First-principles data

We ran r2SCAN on a Ga atom (bonded to 4 O; 3.94 Å from the defect) at an O vacancy holding one H (charge +1; as H on metal; the missing O was bonded to 2 In and 1 Zn; nearest metals In at 2.1 Å, In at 2.1 Å, Zn at 2.7 Å, Zn at 3.6 Å and Zn at 3.6 Å) in amorphous InGaZnO4 of low density (5.53 g/cm³) (remark: not checked against measurements; a learned potential made the glass; without the cell's charged background, about 0.2 eV higher per unit of positive charge; with the core hole its sign may differ) and found that its initial-state ΔBE(Ga 1s) vs. the Ga mean in the defect-free film is 0.26 eV and its defect-induced initial-state shift in the Ga 1s binding energy of the same atom is 0.04 eV.
We ran ωB97M-V//r2SCAN+rVV10 on the reaction O-H* + SiMe3(OMe) → O-SiMe3* + MeOH (SiMe3(OMe) = methoxytrimethylsilane) on methylated amorphous SiO₂ with 2.8 Si-CH₃/nm² and 1.4 OH/nm² (model of SiOCH) (simulation cell cross-section 1.45 nm²) (remark: r2SCAN+rVV10 missed its lab check on barriers; one patch of a glass that a learned potential made; the slab may have a lower form) and found that its activation barrier from the adsorbed state is 1.42 eV and its TS energy relative to separated reactants is 0.51 eV.